| formula | space group | method | splitting of the top two valence bands [eV] |
|---|---|---|---|
| Sr2GeSe2S2 | P21/m | r2SCAN+rVV10 | 0.51 |
| GaTe | R3m | r2SCAN+rVV10 | 0.99 |
| In2TiF6 | P-3m1 | r2SCAN+U | 0.51 |
| Cs2Rb3TlF6 | C2/m | r²SCAN | 0.86 |
| AgInSeS | Cc | r2SCAN+rVV10 | 0.08 |
| NaLiBaGeS4 | I-4 | r²SCAN | 0.25 |
| Ba3Sc2(PO4)4 | P21/c | r²SCAN | 0.00 |
| Ba2TeS | R-3m | r2SCAN+rVV10 | 0.00 |
| Ca2OTe | P4/nmm | r²SCAN | 0.00 |
| K3Y2RhO6 | C2/m | r²SCAN | 0.01 |
| As2Te2Se | R-3m | r2SCAN+rVV10 | 0.41 |
| SrPdV2O8 | P-3m1 | r²SCAN | 0.07 |